Q: What does HSE06 give for Mg3Pb4S3Se4 (R3m) (sheared by +3.38% between the [11-20] and [0001] axes)?
A: The theoretical energy band gap is 0.68 eV.

Task: estimate the HSE06 result for YFe2GeP (I4mm) (+2.4% uniaxial strain parallel to [110]).
Answer: theoretical energy band gap 0.00 eV

Task: estimate the GW (G0W0 from r2SCAN) result for TlRbLa2O4 (P-6m2) (lattice parameters set to CsRbLa2O4 values).
Answer: theoretical energy band gap 3.00 eV

Task: estimate the evGW@r2SCAN result for arsenic(V) chloride (P2_1/c).
Answer: theoretical energy band gap 4.47 eV

Q: What does rev-vdW-DF2 give for TaNb2MoCo8 (P3m1) (5 GPa)?
A: The theoretical energy band gap is 0.00 eV.

Q: What does evGW0@r2SCAN give for Mg2SnCdSe4 (C2/m)?
A: The theoretical energy band gap is 0.97 eV.

Task: estimate the HSE06+D3(BJ) result for Mo2ReSnS8 (Pmm2) (ordered Pmm2 structure with 57% unlike-atom pairs).
Answer: theoretical energy band gap 0.00 eV

Task: estimate the WC result for indium selenide iodide (P3m1) (lattice parameters set to InSeBr values).
Answer: theoretical energy band gap 1.18 eV

Task: estimate the OFR2 result for Ga3AlNSb3 (R3m).
Answer: theoretical energy band gap 0.00 eV

Q: What does GW (G0W0 from PBEsol) give for Rb2CdGeTe4 (I-42m) (lattice parameters set to Cs2CdGeTe4 values)?
A: The theoretical energy band gap is 1.94 eV.

Q: What does TM give for In5AlN3As3 (P3m1)?
A: The theoretical energy band gap is 0.00 eV.

Task: estimate the r2SCAN0 result for Na3InCl6 (R3).
Answer: theoretical energy band gap 6.24 eV

Task: estimate the HISS+SOC result for ScVSb (I4/mmm).
Answer: theoretical energy band gap 0.00 eV

Q: What does HSE12+SOC give for Ca2MgPd4Ga3 (P-4m2)?
A: The theoretical energy band gap is 0.00 eV.

Task: estimate the HSE06 result for Cd8SeS3Te4 (Pm).
Answer: theoretical energy band gap 0.87 eV

Task: estimate the r2SCAN result for FeNbF6 (Fm-3m) (3 GPa) (remark: doubtful: the run may have ended in a false, metastable or unconverged electronic or spin state).
Answer: theoretical energy band gap 0.00 eV

Task: estimate the HSE06 result for AgIn4AlSe8 (P-42m).
Answer: theoretical energy band gap 1.35 eV

Experiment gives unstrained LaGaO3 (orthorhombic perovskite, Pnma) a band gap of 4.4 eV.
Q: What does r2SCANh give for rhombohedral lanthanum gallium oxide (sheared by +5.4% between the [0001] and [1-100] axes)?
A: The theoretical energy band gap is 5.13 eV.

Task: estimate the PBEsol result for Fe3Co4Pd (Pm) (+1.5% biaxial strain in the (001) plane).
Answer: theoretical energy band gap 0.00 eV

Q: What does HSE06 give for Mn6ZnSn (Pm) (8 GPa)?
A: The theoretical energy band gap is 0.00 eV.

When AgAlS2 (I-42d) is measured, the band gap is 3.13 eV (chalcopyrite).
Q: What does B1WC give for chalcopyrite silver thioaluminate?
A: The theoretical energy band gap is 3.06 eV.

Q: What does r2SCAN give for MnScSb2 (P-3m1)?
A: The theoretical energy band gap is 0.00 eV.

Task: estimate the LDA result for Cu7Ag2 (P-31m).
Answer: theoretical energy band gap 0.00 eV

Q: What does rev-vdW-DF2 give for Ba2SBr2 (R-3m) (lattice parameters set to Pb2SBr2 values)?
A: The theoretical energy band gap is 2.76 eV.